fifth transition state in the aqueous cleavage of the Si-O bond of Si(NH2)2(OH)-OSiH3 (a cluster model of silicon oxynitride) by HF with H3O⁺, 3 further explicit waters, etchant at 1 mol/L, its parts already together, associative path; at this point: H transfer; ωB97M-V/SMD//B3LYP-D4; Wiberg bond order (WBO) of the silicon–oxygen bond to the leaving group: 0.46; intrinsic atomic orbital (IAO) charge on the Si center: 1.84 e; q_IAO(leaving O): -0.90 e
intermediate in the aqueous cleavage of the Si-O bond of Si(OH)2(O⁻)-OSiH3 (a cluster model of SiO2 in an alkali) by water, 3 further explicit waters, in pure water, associative path; at this point: adduct; ωB97M-V/SMD//B3LYP-D4; Wiberg bond order (WBO) of the silicon–oxygen bond to the leaving group: 0.54; intrinsic atomic orbital (IAO) charge on the Si center: 1.86 e; q_IAO(leaving O): -1.05 e
the first intermediate in the aqueous cleavage of the Si-O bond of SiF3-OSi(OSiH3)3 (a cluster model of SiO2) by acid hydrolysis with H3O⁺, 3 further explicit waters, etchant at 1 mol/L, associative path; at this point: adduct; ωB97M-V/SMD//B3LYP-D4; Wiberg bond order (WBO) of the silicon–oxygen bond to the leaving group: 0.69; intrinsic atomic orbital (IAO) charge on the Si center: 2.05 e; q_IAO(leaving O): -1.01 e
first intermediate in the aqueous cleavage of the Si-O bond of Si(OH)3-OSiH3 (a cluster model of SiO2) by water (helped by H3PO4), 3 further explicit waters, etchant at 1 mol/L, associative path; at this point: adduct; ωB97M-V/SMD//B3LYP-D4; Wiberg bond order (WBO) of the silicon–oxygen bond to the leaving group: 0.59; intrinsic atomic orbital (IAO) charge on the Si center: 1.88 e; q_IAO(leaving O): -1.01 e
the second transition state in the aqueous cleavage of the Si-O bond of Si(OSiH3)2F-OSiH3 (a cluster model of SiO2) by NH3, 3 further explicit waters, etchant at 1 mol/L, associative path; at this point: Si-O forms; ωB97M-V/SMD//B3LYP-D4; Wiberg bond order (WBO) of the silicon–oxygen bond to the leaving group: 0.63; intrinsic atomic orbital (IAO) charge on the Si center: 1.88 e; q_IAO(leaving O): -1.00 e; Wiberg index of the developing Si···O bond: 0.08
the first intermediate in the aqueous cleavage of the Si-O bond of Si(OH)3-OSiH3 (a cluster model of SiO2) by water (helped by NH4⁺), 3 further explicit waters, etchant at 1 mol/L, associative path; at this point: adduct; ωB97M-V/SMD//B3LYP-D4; Wiberg bond order (WBO) of the silicon–oxygen bond to the leaving group: 0.57; intrinsic atomic orbital (IAO) charge on the Si center: 1.86 e; q_IAO(leaving O): -1.04 e
fifth transition state in the aqueous cleavage of the Si-O bond of SiF3-OSi(OH)3 (a cluster model of SiO2) by H2PO4⁻, 3 further explicit waters, etchant at 1 mol/L, associative path; at this point: Si-O breaks; ωB97M-V/SMD//B3LYP-D4; Wiberg bond order (WBO) of the silicon–oxygen bond to the leaving group: 0.14; intrinsic atomic orbital (IAO) charge on the Si center: 1.98 e; q_IAO(leaving O): -0.89 e
the first transition state in the aqueous cleavage of the Si-O bond of Si(CH3)(OH)2-OSiH3 (a cluster model of a low-k organosilicate) by H2SO4, 3 further explicit waters, etchant at 1 mol/L, its parts already together, associative path; at this point: Si-O forms and H transfer; ωB97M-V/SMD//B3LYP-D4; Wiberg bond order (WBO) of the silicon–oxygen bond to the leaving group: 0.69; intrinsic atomic orbital (IAO) charge on the Si center: 1.78 e; q_IAO(leaving O): -1.00 e; Wiberg index of the developing Si···O bond: 0.28
first transition state in the aqueous cleavage of the Si-O bond of Si(OSiH3)2(CH3)-OSiH3 (a cluster model of a low-k organosilicate) by H2PO4⁻, 3 further explicit waters, etchant at 1 mol/L, associative path; at this point: Si-O forms; ωB97M-V/SMD//B3LYP-D4; Wiberg bond order (WBO) of the silicon–oxygen bond to the leaving group: 0.58; intrinsic atomic orbital (IAO) charge on the Si center: 1.77 e; q_IAO(leaving O): -1.00 e; Wiberg index of the developing Si···O bond: 0.23
the first intermediate in the aqueous cleavage of the Si-O bond of SiF3-OSiH3 (a cluster model of SiO2) by water (helped by ethylenediamine), 3 further explicit waters, etchant at 1 mol/L, associative path; at this point: adduct; ωB97M-V/SMD//B3LYP-D4; Wiberg bond order (WBO) of the silicon–oxygen bond to the leaving group: 0.69; intrinsic atomic orbital (IAO) charge on the Si center: 1.97 e; q_IAO(leaving O): -1.03 e
first intermediate in the aqueous cleavage of the Si-O bond of SiF3-OGe(OH)3 (a cluster model of SiGe's oxide) by HF2⁻, 3 further explicit waters, etchant at 1 mol/L, associative path; at this point: adduct; ωB97M-V/SMD//B3LYP-D4; Wiberg bond order (WBO) of the silicon–oxygen bond to the leaving group: 0.70; intrinsic atomic orbital (IAO) charge on the Si center: 2.04 e; q_IAO(leaving O): -0.99 e
second transition structure along the aqueous pathway for NH3-facilitated Si–O scission by water in SiO2 modeled as a Si(OSiH3)F2-OSiH3 cluster, 3 further explicit waters, etchant at 1 mol/L, associative path; at this point: Si-O breaks; ωB97M-V/SMD//B3LYP-D4; Wiberg bond order (WBO) of the silicon–oxygen bond to the leaving group: 0.18; intrinsic atomic orbital (IAO) charge on the Si center: 2.00 e; q_IAO(leaving O): -1.03 e
third saddle point along the reaction path for Si–O bond rupture by HF in water-solvated Si(OSiH3)2(OCH3)-OSiH3 (cluster model for SiO2), 3 further explicit waters, etchant at 1 mol/L, associative path; at this point: Si-O breaks; ωB97M-V/SMD//B3LYP-D4; Wiberg bond order (WBO) of the silicon–oxygen bond to the leaving group: 0.21; intrinsic atomic orbital (IAO) charge on the Si center: 1.94 e; q_IAO(leaving O): -0.86 e
transition state in the aqueous cleavage of the Si-O bond of C6H18O3Si3 (SMILES C[Si]1(C)O[Si](C)(C)[O:2][Si:1](C)(C)O1, between its mapped atoms) by water, 3 further explicit waters, in pure water, direct path with no adduct; at this point: Si-O forms, Si-O breaks and 4 H transfers; ωB97M-V/SMD//B3LYP-D4; Wiberg bond order (WBO) of the silicon–oxygen bond to the leaving group: 0.40; intrinsic atomic orbital (IAO) charge on the Si center: 1.63 e; q_IAO(leaving O): -0.99 e; Wiberg index of the developing Si···O bond: 0.49
third transition state in the aqueous cleavage of the Si-O bond of Si(OH)3-OPO(OH)2 (a cluster model of phosphosilicate glass) by HF with H3O⁺, 3 further explicit waters, etchant at 1 mol/L, its parts already together, associative path; at this point: Si-O breaks; ωB97M-V/SMD//B3LYP-D4; Wiberg bond order (WBO) of the silicon–oxygen bond to the leaving group: 0.20; intrinsic atomic orbital (IAO) charge on the Si center: 1.97 e; q_IAO(leaving O): -0.99 e
first transition state in the aqueous cleavage of the Si-O bond of SiF2-O in the ring SiF2O(SiH2O)2 (a cluster model of strained SiO2) by HF with H3O⁺, 3 further explicit waters, etchant at 1 mol/L, its parts already together, associative path; at this point: Si-F forms and H transfer; ωB97M-V/SMD//B3LYP-D4; Wiberg bond order (WBO) of the silicon–oxygen bond to the leaving group: 0.70; intrinsic atomic orbital (IAO) charge on the Si center: 2.02 e; q_IAO(leaving O): -1.00 e; Wiberg index of the developing Si···F bond: 0.19
second transition state in the aqueous cleavage of the Si-O bond of Si(OH)2-O in the ring Si(OH)2O(SiH2O)3 (a cluster model of SiO2) by acid hydrolysis with H3O⁺, 3 further explicit waters, etchant at 1 mol/L, associative path; at this point: H transfer; ωB97M-V/SMD//B3LYP-D4; Wiberg bond order (WBO) of the silicon–oxygen bond to the leaving group: 0.44; intrinsic atomic orbital (IAO) charge on the Si center: 1.88 e; q_IAO(leaving O): -0.89 e
the first transition state in the aqueous cleavage of the Si-O bond of Si(OH)2F-OSiH3 (a cluster model of SiO2) by H3PO4 with H3O⁺, 3 further explicit waters, etchant at 1 mol/L, its parts already together, associative path; at this point: Si-O forms; ωB97M-V/SMD//B3LYP-D4; Wiberg bond order (WBO) of the silicon–oxygen bond to the leaving group: 0.74; intrinsic atomic orbital (IAO) charge on the Si center: 1.96 e; q_IAO(leaving O): -1.01 e; Wiberg index of the developing Si···O bond: 0.22
first transition state in the aqueous cleavage of the Si-O bond of Si(OH)3-OAl(OH)3⁻ (a cluster model of a silicate of Al) by water (helped by H3PO4), 3 further explicit waters, etchant at 1 mol/L, associative path; at this point: Si-O forms; ωB97M-V/SMD//B3LYP-D4; Wiberg bond order (WBO) of the silicon–oxygen bond to the leaving group: 0.51; intrinsic atomic orbital (IAO) charge on the Si center: 1.90 e; q_IAO(leaving O): -0.87 e; Wiberg index of the developing Si···O bond: 0.21
the first transition state in the aqueous cleavage of the Si-O bond of SiH(SiH3)2-OH (a cluster model of silicon) by HF, 3 further explicit waters, etchant at 1 mol/L, associative path; at this point: Si-F forms and 2 H transfers; ωB97M-V/SMD//B3LYP-D4; Wiberg bond order (WBO) of the silicon–oxygen bond to the leaving group: 0.56; intrinsic atomic orbital (IAO) charge on the Si center: 0.71 e; q_IAO(leaving O): -0.91 e; Wiberg index of the developing Si···F bond: 0.25
first transition state in the aqueous cleavage of the Si-O bond of Si(OH)3-OAl(OH)3⁻ (a cluster model of a silicate of Al) by HF with H3O⁺, 3 further explicit waters, etchant at 1 mol/L, its parts already together, associative path; at this point: Si-F forms; ωB97M-V/SMD//B3LYP-D4; Wiberg bond order (WBO) of the silicon–oxygen bond to the leaving group: 0.76; intrinsic atomic orbital (IAO) charge on the Si center: 1.90 e; q_IAO(leaving O): -1.07 e; Wiberg index of the developing Si···F bond: 0.24
intermediate in the aqueous cleavage of the Si-O bond of Si(OSiH3)3-OH (a cluster model of SiO2) by H2O2 (keeping its O-O bond), 3 further explicit waters, etchant at 1 mol/L, associative path; at this point: adduct; ωB97M-V/SMD//B3LYP-D4; Wiberg bond order (WBO) of the silicon–oxygen bond to the leaving group: 0.41; intrinsic atomic orbital (IAO) charge on the Si center: 1.86 e; q_IAO(leaving O): -0.70 e
third saddle point along the reaction path for Si–O bond rupture by H2SO4 in water-solvated Si(OH)F2-OSiH3 (cluster model for SiO2), 3 further explicit waters, etchant at 1 mol/L, its parts already together, associative path; at this point: Si-O breaks; ωB97M-V/SMD//B3LYP-D4; Wiberg bond order (WBO) of the silicon–oxygen bond to the leaving group: 0.20; intrinsic atomic orbital (IAO) charge on the Si center: 2.02 e; q_IAO(leaving O): -0.86 e
first activated complex in the rupture of the Si-O bond of the SiO2 model cluster Si(OH)F2-OSiH3 by the F⁻ anion in aqueous medium, 2 further explicit waters, etchant at 1 mol/L, associative path; at this point: Si-F forms; ωB97M-V/SMD//B3LYP-D4; Wiberg bond order (WBO) of the silicon–oxygen bond to the leaving group: 0.76; intrinsic atomic orbital (IAO) charge on the Si center: 2.04 e; q_IAO(leaving O): -1.02 e; Wiberg index of the developing Si···F bond: 0.11